DFT results

With HSE06, we obtain for O vacancy decorated with 2 F atoms near the amorphous HfO2/amorphous InGaZn4O7 interface (2.7 Å into the amorphous InGaZn4O7 from interface 1) (remark: one site in one model; shallow levels aren't counted; includes a wider rearrangement of the stack) a stable charge across the gap of amorphous InGaZn4O7 of 0.00 e.

With TASK, we obtain for In_Al point defect close to the interface of amorphous Al2O3 on amorphous InGaZn4O7 (5.3 Å into the amorphous Al2O3 from interface 1, at a site bonded to 4 O) (remark: one site in one model; shallow levels aren't counted) a stable charge across the gap of amorphous InGaZn4O7 of 0.00 e.